La4YLuO9 (Cm), neutral O interstitial, 30-atom cell; BLYP; calculated max. energy gap near E_F 3.607 eV; calculated ε(lowest unoccupied) − ε(highest occupied) 3.607 eV
As1 Sc2(001) surface (P4/nmm, #129), 7.4 Å thin film; TASK; density of states within about 0.2 eV of the Fermi energy 0.845 states/eV per atom
FrRb3Se2 (P-4m2), neutral Fr vacancy, 24-atom cell; DFT-PBEsol; net spin magnetisation per cell 0.941 Bohr magnetons; maximum atom-resolved spin moment 0.111 Bohr magnetons
PtCu3 (Pm-3m), Cd substituting for Pt, 1 in 8; DFT-r2SCAN (remark: doubtful); density of states within about 0.4 eV of the Fermi energy 0.322 states/eV per atom
Cu4 Se7 Si2 Te1 Zn2 (P1, #1); DFT-HSE06; density ρ 5.249 g/cm^3; nearest-neighbor distance averaged over all atoms 2.361 Å; lattice parameter along the a axis 6.852 Å; lattice parameter b 6.855 Å; c lattice constant 7.996 Å; mean bond length at the Te site for 4-fold coordination 2.559 Å
La1 Ni1 O4 Sr1(100) surface (I4mm, #107), 5.7 Å thin film; DFT-r2SCAN; surface energy per unit area 1.42 J m-2
Sn2 Ta5 V1 (P-4m2, #115); r2SCAN+rVV10; density of states within about 0.4 eV of the Fermi energy 1.005 states/eV per atom
Ca2 Ge1 Zn3(110) surface (Pmc2_1, #26), 7.6 Å thin film; DFT-HSE06; vacuum work function 4.19 eV
Al1 Ga1 S4 Sr1 (P4/nbm, #125); DFT-HSE06; average volume per atom 23.9 A^3/atom
Co2NiPd2Pt5Cu6 (P1); PET-OMat-S (machine-learned potential); bulk modulus 177 GPa
Ti5Si3 (P63/mcm), Rh substituting for Ti (8-fold site), 1 in 20; r2SCAN+SOC; substitutional energy 0.08 eV
Co4 Fe3 Ge2(0001) surface (P-3m1, #164), 14.8 Å thin film; DFT-r2SCAN; nearest-neighbor distance averaged over all atoms 2.392 Å; film thickness (nucleus to nucleus) 13.71 Å; minimum distance between any two atoms 2.327 Å
Bi1 Li4 Rb2 Sb1 (Pmm2, #25), V_Rb^{×} defect (site 2 of 2), 32 atoms per supercell; DFT-HSE06 (remark: doubtful); net spin magnetisation per cell 0.500 Bohr magnetons; maximum atom-resolved spin moment 0.053 Bohr magnetons
Ge6 Se8 Sn1 (R-3, #148), nanosheet, 1 monolayer; r2SCAN+rVV10; hole effective mass m_h* harmonically averaged over directions 0.530 m_0
Al4 Fe5 W1 (P4/mmm, #123); DFT-HSE06; density of states within about 0.2 eV of the Fermi energy 0.323 states/eV per atom; spin polarization near the Fermi level -33.20 %; maximum atom-resolved spin moment 2.896 Bohr magnetons
Pd2Bi (P-62m); HSEsol; density of states within about 0.2 eV of the Fermi energy 0.473 states/eV per atom